Within PBEsol Born charges, the cell's unreacted Ge-H bonds (3, held in place) around the step Ge-H* + Hf(NEtMe)4 → Ge-Hf(NEtMe)3* + HNEtMe on 2×1-reconstructed (100) face of germanium with one hydrogen atom chemisorbed on every dimer atom (cell area 1.3 nm²) (remark: not checked against measurements; the product may have lower forms; rough, from few k-points) is found to have a total integrated IR intensity of their stretching bands after the step (out-of-plane polarization) of 51 km/mol. The cell's unreacted Si-H bonds (4, held in place) around the step Si-H* + SiMe3(NMe2) → Si-SiMe3* + HNMe2 on Si(111) slab with a single H atom adsorbed on every top-layer atom (cell area 1.2 nm²) was studied in PBEsol Born charges (remark: not checked against measurements; rough, from few k-points), where its sum of the infrared intensities of their stretching vibrations before the step, for light polarized along the surface normal equals 46 km/mol. The cell's unreacted O-H bonds (5, held in place) around the step O-H* + Si(nPr)Cl3 → O-SiCl3* + C3H8 on α-cristobalite SiO2(101) with 4.9 single silanols per nm² (1.6 nm² cell) was studied in PBEsol Born charges (remark: not checked against measurements; the product may have lower forms; rough, from few k-points), where its total integrated IR intensity of their stretching bands after the step (out-of-plane polarization) equals 37 km/mol. The cell's unreacted N-H bonds (18, held in place) around the step N-H* + Hf(OMe)4 → N-Hf(OMe)3* + MeOH on β-Si3N4(0001) with 6.0 NH2 and 6.0 NH per nm² (1.5 nm² cell) was studied in PBEsol Born charges (remark: not checked against measurements; rough, from few k-points), where its sum of the infrared intensities of their stretching vibrations before the step, for light polarized along the surface normal equals 180 km/mol.